Calculated properties

r2SCAN+rVV10 run on Zr2TaTe6 (C2/m) finished: imaginary part of the interband dielectric function at 3 eV = 6.1, imaginary part of the interband dielectric function at 5 eV = 11
DFT (r2SCAN) run on WCr3B4 (Imm2) finished: net magnetization = 0.00 μB per atom
DFT (r2SCAN) run on Pd2Ag5 (C2/m) finished: Fermi-level density of states = 0.25 per eV per atom
DFT (r2SCAN) run on Sc2V4Cu3C3 (C2/c) finished: Sc 3d projected DOS at the Fermi level (states/eV per Sc atom) = 0.66, V 3d projected DOS at the Fermi level (states/eV per V atom) = 1.32, Cu 3d projected DOS at the Fermi level (states/eV per Cu atom) = 0.21, C 2p projected DOS at the Fermi level (states/eV per C atom) = 0.11